DFT results

Y3AlN4 [Pm-3m]
functional: PBEsol
remark: doubtful: the cell and its end members may not have kept one structure
mixing energy relative to YN and AlN in the Fm-3m structure: 279.1 meV per atom